First-principles data

| formula | case | functional | remark | result |
|---|---|---|---|---|
| amorphous In-Ga-Zn oxide (In:Ga:Zn = 2:1:2) | Zn atom (bonded to 4 O; 3.61 Å from the defect) at an O vacancy (charge +2; the missing O was bonded to 2 In and 1 Ga; nearest metals Ga at 2.0 Å, In at 2.2 Å, In at 2.5 Å, Ga at 3.3 Å and Zn at 3.6 Å) | DFT-r2SCAN | such values missed their lab check; a learned potential made the glass; includes a lasting rearrangement of the glass | C_Q(⁶⁷Zn) -20.9 MHz; EFG tensor asymmetry 0.60 |
| amorphous In-Zn oxide (In:Zn = 1:5) | Zn atom (bonded to 4 O; 2.40 Å from the defect) at interstitial H (charge -1; as a hydroxyl; nearest metals Zn at 2.4 Å, Zn at 2.4 Å, Zn at 2.4 Å, Zn at 2.6 Å and Zn at 2.7 Å) | DFT-r2SCAN | such values missed their lab check; a learned potential made the glass; metals trap two of the electrons, and in HSE06 such forms are almost never as stable as charge +1; includes a lasting rearrangement of the glass; the sign means little, as η is near 1 | C_Q(⁶⁷Zn) 22.7 MHz; EFG tensor asymmetry 0.99 |
| a-GaZnO (Ga:Zn = 1:5) | Zn atom (bonded to 4 O; 3.69 Å from the defect) at interstitial H (charge -1; as a hydroxyl; nearest metals Ga at 2.4 Å, Zn at 2.4 Å, Zn at 2.8 Å, Zn at 3.0 Å and Zn at 3.1 Å) | LAK on r2SCAN geometries | such values missed their lab check; a learned potential made the glass; metals trap two of the electrons, and in HSE06 such forms are almost never as stable as charge +1; includes a lasting rearrangement of the glass | C_Q(⁶⁷Zn) 8.8 MHz |
| amorphous indium gallium zinc oxide with an atomic ratio of In:Ga:Zn = 2:1:3 | Zn atom (bonded to 4 O; 3.85 Å from the defect) at interstitial H (charge -1; as H on metal; nearest metals Ga at 1.6 Å, In at 2.1 Å, In at 2.9 Å, Zn at 3.4 Å and Ga at 3.7 Å) | DFT-r2SCAN | such values missed their lab check; a learned potential made the glass; usually not the lowest form at this charge; includes a lasting rearrangement of the glass | C_Q(⁶⁷Zn) 21.3 MHz; EFG tensor asymmetry 0.30 |
| a-GaZnO (Ga:Zn = 1:2) | Zn atom (bonded to 4 O at 1.87 to 2.25 Å), defect-free, quenched sample 7 | r2SCAN with semicore states | such values missed their lab check; a learned potential made the glass | C_Q(⁶⁷Zn) 41.8 MHz |
| a-InZnO (In:Zn = 2:1) | Zn atom (bonded to 4 O; 3.24 Å from the defect) at an O vacancy holding two H (charge 0; as two H on metals; the missing O was bonded to 2 In and 2 Zn; nearest metals Zn at 2.1 Å, In at 2.3 Å, In at 2.5 Å, In at 3.0 Å and Zn at 3.3 Å) | LAK on r2SCAN geometries | such values missed their lab check; a learned potential made the glass; includes a lasting rearrangement of the glass; the sign means little, as η is near 1 | C_Q(⁶⁷Zn) 9.2 MHz |
| amorphous In-Ga-Zn oxide (In:Ga:Zn = 2:1:1) | Zn atom (bonded to 5 O; to 4 O without the defect; 3.54 Å from the defect) at an O vacancy with one H 2.6 Å away (charge -1; as H on metal; the missing O was bonded to 2 In and 2 Zn; the metals nearest to the vacant site are Zn at 1.6 Å, In at 1.9 Å, In at 2.1 Å, Zn at 2.5 Å and Zn at 3.5 Å) | LAK on r2SCAN geometries | such values missed their lab check; a learned potential made the glass; metals trap two of the electrons, and in HSE06 such forms are almost never as stable as charge +1 | C_Q(⁶⁷Zn) 13.3 MHz |
| amorphous indium gallium zinc oxide with an atomic ratio of In:Ga:Zn = 1:3:6 | Zn atom (bonded to 4 O at 1.90 to 2.02 Å), defect-free, quenched sample 8 | LAK on r2SCAN geometries | such values missed their lab check; a learned potential made the glass | C_Q(⁶⁷Zn) 14.8 MHz |
| a-InZnO (In:Zn = 1:3) | Zn atom (bonded to 4 O; 3.83 Å from the defect) at an O vacancy (charge +2; the missing O was bonded to 2 In and 1 Zn; nearest metals In at 2.4 Å, In at 2.4 Å, Zn at 2.7 Å, Zn at 3.0 Å and Zn at 3.4 Å) | DFT-r2SCAN | such values missed their lab check; a learned potential made the glass | C_Q(⁶⁷Zn) -31.9 MHz; EFG tensor asymmetry 0.47 |
| a-InZnO (In:Zn = 1:2) | Zn atom (bonded to 4 O; 3.68 Å from the defect) at interstitial H (charge -1; as H on metal; nearest metals Zn at 1.6 Å, Zn at 1.7 Å, In at 2.8 Å, Zn at 2.8 Å and Zn at 3.3 Å) | LAK on r2SCAN geometries | such values missed their lab check; a learned potential made the glass; usually not the lowest form at this charge | C_Q(⁶⁷Zn) -21.8 MHz |
| amorphous Ga-Zn oxide (Ga:Zn = 1:1) | Zn atom (bonded to 4 O; 2.86 Å from the defect) at interstitial H (charge +1; as a hydroxyl; nearest metals Zn at 2.2 Å, Zn at 2.5 Å, Ga at 2.7 Å, Zn at 2.7 Å and Ga at 2.8 Å) | DFT-r2SCAN | such values missed their lab check; a learned potential made the glass; includes a lasting rearrangement of the glass | C_Q(⁶⁷Zn) 18.3 MHz; EFG tensor asymmetry 0.37 |
| amorphous indium gallium zinc oxide with an atomic ratio of In:Ga:Zn = 1:1:2 | Zn atom (bonded to 4 O; to 5 O without the defect; 2.56 Å from the defect) at an O vacancy holding two H (charge 0; as two H on metals; the missing O was bonded to 2 In and 2 Zn; nearest metals Zn at 1.8 Å, In at 2.2 Å, In at 2.4 Å, Zn at 2.6 Å and Ga at 3.3 Å) | HSE06 on r2SCAN geometries | such values missed their lab check; a learned potential made the glass | C_Q(⁶⁷Zn) 20.2 MHz |
| a-InGaZnO4 model prepared by cooling at 3 K/ps | Zn atom (bonded to 5 O; 3.15 Å from the defect) at interstitial H (charge +1; as a hydroxyl; nearest metals Ga at 2.5 Å, In at 2.7 Å, Ga at 2.9 Å, In at 3.1 Å and Zn at 3.1 Å) | LAK on r2SCAN geometries | such values missed their lab check; a learned potential made the glass | C_Q(⁶⁷Zn) -14.3 MHz |
| amorphous indium gallium zinc oxide with an atomic ratio of In:Ga:Zn = 1:2:1 | Zn atom (bonded to 4 O; 3.55 Å from the defect) at interstitial H (charge +1; as a hydroxyl; nearest metals Zn at 2.4 Å, Ga at 2.4 Å, In at 2.6 Å, In at 2.6 Å and In at 2.7 Å) | DFT-r2SCAN | such values missed their lab check; a learned potential made the glass | C_Q(⁶⁷Zn) 16.2 MHz; EFG tensor asymmetry 0.67 |
| a-InZnO (In:Zn = 1:1) | Zn atom (bonded to 4 O; to 5 O without the defect; 2.15 Å from the defect) at an O vacancy with one H 2.3 Å away (charge -1; as H on metal; the missing O was bonded to 1 In and 3 Zn; the metals nearest to the vacant site are In at 1.9 Å, Zn at 2.0 Å, Zn at 2.2 Å, Zn at 2.2 Å and In at 3.0 Å) | HSE06 on r2SCAN geometries | such values missed their lab check; a learned potential made the glass; it may ionize in a larger cell; metals trap two of the electrons, and in HSE06 such forms are almost never as stable as charge +1; the sign means little, as η is near 1 | C_Q(⁶⁷Zn) -27.2 MHz |
| a-GaZnO (Ga:Zn = 5:1) | Zn atom (bonded to 5 O at 1.99 to 2.09 Å), defect-free, quenched sample 6 | r2SCAN with semicore states | such values missed their lab check; a learned potential made the glass | C_Q(⁶⁷Zn) 17.0 MHz |
| amorphous Ga-Zn oxide (Ga:Zn = 2:1) | Zn atom (bonded to 5 O; 3.01 Å from the defect) at interstitial H (charge -1; as a hydroxyl; nearest metals Ga at 2.4 Å, Ga at 2.5 Å, Ga at 2.6 Å, Ga at 2.8 Å and Zn at 3.0 Å) | DFT-r2SCAN | such values missed their lab check; a learned potential made the glass; metals trap two of the electrons; includes a lasting rearrangement of the glass | C_Q(⁶⁷Zn) 14.5 MHz; EFG tensor asymmetry 0.71 |
| amorphous In-Ga-Zn oxide (In:Ga:Zn = 2:3:1) | Zn atom (bonded to 4 O at 1.88 to 2.19 Å), defect-free, quenched sample 4 | LAK on r2SCAN geometries | such values missed their lab check; a learned potential made the glass | C_Q(⁶⁷Zn) 34.6 MHz |
| amorphous indium gallium zinc oxide with an atomic ratio of In:Ga:Zn = 5:1:3 | Zn atom (bonded to 4 O; 2.40 Å from the defect) at interstitial H (charge +1; as a hydroxyl; nearest metals Zn at 2.3 Å, Zn at 2.4 Å, Zn at 2.6 Å, In at 2.8 Å and Zn at 3.0 Å) | LAK on r2SCAN geometries | such values missed their lab check; a learned potential made the glass | C_Q(⁶⁷Zn) 20.1 MHz |
| amorphous indium gallium zinc oxide with an atomic ratio of In:Ga:Zn = 5:1:6 | Zn atom (bonded to 4 O; 2.97 Å from the defect) at interstitial H (charge -1; as a hydroxyl; nearest metals Zn at 2.3 Å, Zn at 2.4 Å, Zn at 2.5 Å, In at 2.5 Å and Zn at 2.8 Å) | HSE06 on r2SCAN geometries | such values missed their lab check; a learned potential made the glass; it may ionize in a larger cell; metals trap two of the electrons, and in HSE06 such forms are almost never as stable as charge +1 | C_Q(⁶⁷Zn) 20.3 MHz |
| amorphous indium gallium zinc oxide with an atomic ratio of In:Ga:Zn = 3:2:1 | Zn atom (bonded to 4 O; 3.90 Å from the defect) at interstitial H (charge -1; as a hydroxyl; nearest metals Ga at 2.4 Å, In at 2.7 Å, Ga at 2.8 Å, Ga at 3.0 Å and Ga at 3.0 Å) | HSE06 on r2SCAN geometries | such values missed their lab check; a learned potential made the glass; metals trap two of the electrons, and in HSE06 such forms are almost never as stable as charge +1 | C_Q(⁶⁷Zn) -24.3 MHz |
| amorphous indium gallium zinc oxide with an atomic ratio of In:Ga:Zn = 1:1:4 | Zn atom (bonded to 4 O; 2.55 Å from the defect) at interstitial H (charge -1; as H on metal; nearest metals Zn at 1.8 Å, Ga at 1.8 Å, Zn at 2.2 Å, Zn at 2.5 Å and Zn at 2.7 Å) | DFT-r2SCAN | such values missed their lab check; a learned potential made the glass; usually not the lowest form at this charge; the sign means little, as η is near 1 | C_Q(⁶⁷Zn) -24.1 MHz; EFG tensor asymmetry 0.93 |